Formula; Space group; Theory; Result
Cs2LiLuI6; No. 225; DFT-r2SCAN; "calculated density 4.73 g/cm³; decomposition energy (negative if stable) 10 meV atom⁻¹; atomization energy per atom 3.12 eV atom⁻¹"
Pt4Si; No. 129; DFT-r2SCAN; "calculated density 17.45 g/cm³; decomposition energy (negative if stable) -18 meV atom⁻¹; atomization energy per atom 5.96 eV atom⁻¹; Fermi-level density of states 0.45 per eV per atom"